Computed values

## RuIr<sub>6</sub>Ga (No. 123), iridium-193 Mössbauer spectra
r²SCAN results
average isomer shift relative to Ir metal: 0.07 mm/s

## Ag<sub>3</sub>ReBr<sub>7</sub> (No. 8)
r2SCAN+rVV10 results
magnitude of the Re spin magnetic moment with spin-orbit coupling: 1.77 μ_B